Calculated properties

Task: estimate the r²SCAN result for orthorhombic Na₂CuAs (No. 63) (carriers: holes, per-atom: 0.1).
Answer: SC transition temperature (r2SCAN, hole-doped, 0.1 h⁺/atom) 0.0 K, superconducting Tc from an anisotropic r2SCAN calculation at a hole concentration of 0.1 per atom 0.0 K, e-ph coupling parameter for 0.1 doped holes per atom using the r²SCAN functional 0.26 and logarithmic average phonon frequency ω_log at 0.1 holes per atom in r2SCAN 10.5 meV

Task: estimate the r²SCAN result for orthorhombic KHg₂NbMo₂Te₂Se₄ (No. 38) (carriers: holes, per-atom: 0.1).
Answer: SC transition temperature (r2SCAN, hole-doped, 0.1 h⁺/atom) 5.4 K, superconducting Tc from an anisotropic r2SCAN calculation at a hole concentration of 0.1 per atom 6.3 K, e-ph coupling parameter for 0.1 doped holes per atom using the r²SCAN functional 0.77 and logarithmic average phonon frequency ω_log at 0.1 holes per atom in r2SCAN 11.4 meV

Q: What does r²SCAN give for cubic ReTeSe (No. 216) (carriers: holes, per-atom: 0.1)?
A: The SC transition temperature (r2SCAN, hole-doped, 0.1 h⁺/atom) is 0.3 K, the superconducting Tc from an anisotropic r2SCAN calculation at a hole concentration of 0.1 per atom is 0.3 K, the e-ph coupling parameter for 0.1 doped holes per atom using the r²SCAN functional is 0.37 and the logarithmic average phonon frequency ω_log at 0.1 holes per atom in r2SCAN is 10.9 meV.

Q: What does r²SCAN give for YHS (P-6m2) (carriers: holes, per-atom: 0.1)?
A: The SC transition temperature (r2SCAN, hole-doped, 0.1 h⁺/atom) is 10.5 K, the superconducting Tc from an anisotropic r2SCAN calculation at a hole concentration of 0.1 per atom is 10.7 K, the e-ph coupling parameter for 0.1 doped holes per atom using the r²SCAN functional is 0.72 and the logarithmic average phonon frequency ω_log at 0.1 holes per atom in r2SCAN is 26.8 meV.